r²SCAN+rVV10 run on amorphous Si3N4 with 4.3 NH2 and 4.3 NH per nm², reaction N-H* + Ru(EtCp)(dmpd) → N-Ru(dmpd)* + EtCpH (Ru(EtCp)(dmpd) = (2,4-dimethylpentadienyl)(ethylcyclopentadienyl)ruthenium) at a full inhibitor layer of acetylacetone (enol) (bound by Hacac + NH2* → C5H7O2* + NH3; 3.4 per nm²), less one molecule per cell,, 1.16 nm² cell (remark: a spectator ligand has slipped on or left its metal; one patch of a glass that a learned potential made; the slab has a lower form) finished: d(H–C) of the reacting pair at the TS = 1.46 Å, d(Ru–N) of the reacting pair at the TS = 2.16 Å, d(N–H) of the reacting pair at the TS = 2.65 Å, minimum reacting Ru-C separation at the transition state among 5 = 2.12 Å, largest of 5 reacting Ru–C interatomic distances at the saddle point = 2.19 Å